Mg3Se2S (No. 5) by DD-r2SCANH with spin-orbit coupling => calculated band gap 4.8 eV